Computed values

compound  space group  system  theory  result
Rb₃TlTa₂S₂Br₁₀  Pmm2, #25  -  PET-MAD-S 1.6 (machine-learned potential)  maximum phonon frequency at Γ (simulation cell) 483.6 cm⁻¹
Sr2TiSnO6  Fm-3m  -  r2SCAN meta-GGA  maximum phonon frequency at Γ (simulation cell) 835.8 cm⁻¹
Si₃Ge₅  Amm2, #38  -  r2SCAN meta-GGA  maximum phonon frequency at Γ (simulation cell) 430.5 cm⁻¹; ΔH_mix from the I4/mmm end members Si and Ge 13.74 meV/atom
Pb4STe2Se  I4/mmm  -  GFN1-xTB (tight binding)  maximum phonon frequency at Γ (simulation cell) 252.4 cm⁻¹
Sc₄Nb₄BiAs₃  Amm2, #38  -  SevenNet-l3i5 (machine-learned potential)  maximum phonon frequency at Γ (simulation cell) 228.2 cm⁻¹; E_mix (ref. ScNbBi and ScNbAs, both I4/mmm) 29.34 meV/atom
Hf₃Cr₂FeAu₃Si₆  F222, #22  -  PET-OMat-S (machine-learned potential)  maximum phonon frequency at Γ (simulation cell) 514.4 cm⁻¹; E_mix (ref. HfFeAuSi₂ and HfCrAuSi₂, both I-4m2) -0.289 meV/atom
Li2TlI2Cl  I-42m  -  HISS  maximum phonon frequency at Γ (simulation cell) 404.4 cm⁻¹
CsTl₂H₃F₆  C2/m, #12  -  WC  maximum phonon frequency at Γ (simulation cell) 1754 cm⁻¹; E_mix (ref. CsHF₂ and TlHF₂, both R-3m) -0.325 meV/atom
Cu₃AgHg₂Sn₂S₄Se₄  P1, #1  -  PET-OMAD-S (machine-learned potential)  maximum phonon frequency at Γ (simulation cell) 317.3 cm⁻¹; E_mix (ref. Cu₂HgSnS₂Se₂ and Ag₂HgSnS₂Se₂, both P1) 6.838 meV/atom
SnZnHg₂S₄  P-42m, #111  -  DFT (PBEsol)  maximum phonon frequency at Γ (simulation cell) 283.5 cm⁻¹
UWO₄F₄  -  free-standing 2D crystal  r2SCAN meta-GGA  maximum phonon frequency at Γ (simulation cell) 1056 cm⁻¹
Ca₂Au₃Ag  Fmmm, #69  -  PET-OMat-S (machine-learned potential)  maximum phonon frequency at Γ (simulation cell) 201.6 cm⁻¹